DFT results

## CdO(100)/IrF3(10-11) stack
r²SCAN+rVV10 results
work of separation: 1.53 J m-2
minimum interfacial distance: 1.93 Å
dipole potential step across the interface: -3.35 eV

## ZrC(100) contact to 1L-PdSe2
r²SCAN+rVV10 with HSE06 band edges results
remark: the sheet didn't stay whole; this method failed a lab check: a barrier's change between two contacts, against spectra
electron Schottky barrier: 0.956 eV
hole Schottky barrier: 1.289 eV

## film of CaWO4(112) on Ba2ZnAs2(110)
r²SCAN+rVV10 with HSE06 band edges results
valence band offset of CaWO4 with respect to Ba2ZnAs2: -5.12 eV
conduction band offset of CaWO4 with respect to Ba2ZnAs2: -0.66 eV

## RhPb on diamond(110)
r²SCAN with HSE06 band edges results
remark: this method failed its lab check
electron Schottky barrier: 4.27 eV
hole Schottky barrier: 1.02 eV

## cubic ZrO2(110) (distorted by relaxation)/Ti(0001) stack
r²SCAN+rVV10 results
remark: this method missed its lab check
bulk static ε_zz of the film material (z along the film normal): 37.8
clamped-ion bulk permittivity of the film material in the film thickness direction: 5.33

## Pm-3m TiTc(110) on Pnnm FeP2(010)
r²SCAN+rVV10 with HSE06 band edges results
remark: this method failed a lab check: a barrier's change between two metals on one substrate
electron Schottky barrier: 0.36 eV
hole Schottky barrier: 1.26 eV

## amorphous Hf0.5In0.5O1.5N0.17 on 4H-SiC
r²SCAN with hybrid band edges results
remark: a learned potential made the glass
valence band offset of 4H-SiC with respect to Hf0.5In0.5O1.5N0.17: 1.502 eV

## Y5Ge3/6H-SiC(0001) contact
r²SCAN with HSE06 band edges results
remark: this method failed its lab check
electron Schottky barrier: 1.44 eV
hole Schottky barrier: 1.47 eV

## Zr3Si2/Si(111) contact, with B segregated at the interface
r²SCAN with HSE06 band edges results
remark: this method failed its lab check
electron Schottky barrier: 0.43 eV
hole Schottky barrier: 0.69 eV

## film of Mo(110) on pseudobrookite-structured Ta3N5(110)
r²SCAN+rVV10 with HSE06 band edges results
electron Schottky barrier: 0.28 eV

## AgSbO3/KSb0.5Ta0.5O3, pseudomorphic on AgSbO3(001)
a dielectric-dependent hybrid with spin–orbit coupling results
valence band offset of AgSbO3 with respect to KSb0.5Ta0.5O3: 1.285 eV
theoretical energy gap of AgSbO3: 1.001 eV
theoretical energy gap of KSb0.5Ta0.5O3: 5.495 eV

## MgB4(100) with a Ni2Si(101) overlayer
r²SCAN+rVV10 with HSE06 band edges results
remark: this method failed a lab check: a barrier's change between two metals on one substrate
electron Schottky barrier: 1.12 eV
hole Schottky barrier: -0.44 eV

## ZrSiTe contact to 1L-WSSe (S side down)
r²SCAN+rVV10 with HSE06 band edges results
remark: this method failed a lab check: a barrier's change between two contacts, against spectra
electron Schottky barrier: 0.934 eV
hole Schottky barrier: 0.996 eV

## F-43m GaAs(100) on P4mm PbTiO3(100)
r²SCAN+rVV10 with HSE06 band edges results
valence band offset of GaAs with respect to PbTiO3: 1.82 eV
conduction band offset of GaAs with respect to PbTiO3: 0.27 eV

## Au(100)/CrN(100) stack
r²SCAN+rVV10 results
remark: this method failed a lab check: work of separation
work of separation: 1.74 J m-2

## ZrTe(11-20)/GaP(111)B stack
r²SCAN+rVV10 results
minimum interfacial distance: 2.71 Å
dipole potential step across the interface: -0.61 eV

## film of Pt(001) on litharge-structured SnO(001)
r²SCAN+rVV10 results
remark: this method failed its lab check
work of separation: 2.59 J m-2
W_adh (upper limit 2 × metal surface energy): 2.59 J m-2
equilibrium wetting angle θ_eq: 88 °

## YPd3/InAlAs2(001) contact
r2SCAN meta-GGA results
interfacial energy σ: 0.43 J m-2

## BiCuS2(001)/YCuS2(100) stack
r²SCAN+rVV10 results
work of separation: 0.79 J m-2
minimum interfacial distance: 2.30 Å
dipole potential step across the interface: 0.05 eV

## YPt3/ZnO(0001) contact
r²SCAN with HSE06 band edges results
remark: this method failed its lab check
electron Schottky barrier: 0.02 eV
hole Schottky barrier: 2.48 eV

## WIr/AlGaN2(0001) contact
r²SCAN with HSE06 band edges results
remark: this method failed its lab check
electron Schottky barrier: 1.52 eV
hole Schottky barrier: 2.66 eV

## ErSi/AlAs(001) contact
r²SCAN with HSE06 band edges results
remark: this method failed a lab check: a barrier's change between two contacts on one III–V crystal; this method failed a lab check: a barrier's change between two nitrides or other such compounds on Si or Ge; 4f levels left out
electron Schottky barrier: 0.08 eV
hole Schottky barrier: 1.91 eV

## Ba0.5Pb0.5Zr0.5Sn0.5O3/La0.5Y0.5Sc0.75In0.25O3, pseudomorphic on Ba0.5Pb0.5Zr0.5Sn0.5O3(001)
a dielectric-dependent hybrid with spin–orbit coupling results
valence band offset of Ba0.5Pb0.5Zr0.5Sn0.5O3 with respect to La0.5Y0.5Sc0.75In0.25O3: 0.100 eV
theoretical energy gap of Ba0.5Pb0.5Zr0.5Sn0.5O3: 4.588 eV
theoretical energy gap of La0.5Y0.5Sc0.75In0.25O3: 6.155 eV

## ScPd2Ga on N-terminated diamond(111)
r2SCAN meta-GGA results
interfacial energy σ: 4.22 J m-2

## substitutional Pt on the Ti site at the C54-TiSi2(111)/Si(001) interface, 1.12 × 10¹⁴ atoms per square centimeter
HSE06 hybrid DFT results
remark: another sort of site lies lower; an idealized interface; the same calculation in r2SCAN failed its lab check
relative energy E_rel on a lattice site in the 1st atomic plane of Si (main interface site taken as zero): -0.14 eV
E(X_Ti, second atomic layer, C54-TiSi2) − E(main interface site): 0.00 eV
substitutional impurity energy on the Ti site in bulk C54-TiSi2, relative to the main interface site: 1.64 eV

## film of Rh(001) on rock salt-structured ZrN(001)
r²SCAN+rVV10 results
work of separation: 3.96 J m-2
W_adh (upper limit 2 × metal surface energy): 3.96 J m-2
equilibrium wetting angle θ_eq: 73 °
interface distance d_int: 2.20 Å

## InAs/In0.1875Al0.8125As0.1875Sb0.8125, pseudomorphic on GaSb(001)
HSE06 with spin–orbit coupling results
conduction band offset of In0.1875Al0.8125As0.1875Sb0.8125 with respect to InAs: 1.398 eV
valence band offset of InAs with respect to In0.1875Al0.8125As0.1875Sb0.8125: -0.204 eV
theoretical energy gap of InAs: 0.263 eV
theoretical energy gap of In0.1875Al0.8125As0.1875Sb0.8125: 1.457 eV

## WGe2 on c-BN(110)
r²SCAN with HSE06 band edges results
remark: this method failed its lab check
electron Schottky barrier: 3.16 eV
hole Schottky barrier: 2.62 eV

## WSi2/BeTe(001) contact
r²SCAN with HSE06 band edges results
remark: this method failed a lab check: a barrier's change between two contacts on one III–V crystal; this method failed a lab check: a barrier's change between two nitrides or other such compounds on Si or Ge
electron Schottky barrier: 1.73 eV
hole Schottky barrier: 0.68 eV

## Ni2In/β-Ga2O3(100) contact
r2SCAN meta-GGA results
interfacial energy σ: 0.97 J m-2

## In0.8125Ga0.1875As0.1875P0.8125/Ga0.0625In0.9375P, pseudomorphic on Ga0.0625In0.9375P(001)
HSE06 with spin–orbit coupling results
conduction band offset of Ga0.0625In0.9375P with respect to In0.8125Ga0.1875As0.1875P0.8125: 0.060 eV
valence band offset of In0.8125Ga0.1875As0.1875P0.8125 with respect to Ga0.0625In0.9375P: 0.108 eV
theoretical energy gap of In0.8125Ga0.1875As0.1875P0.8125: 1.244 eV
theoretical energy gap of Ga0.0625In0.9375P: 1.412 eV

## YGa on Ge(111)
r2SCAN meta-GGA results
interfacial energy σ: 0.12 J m-2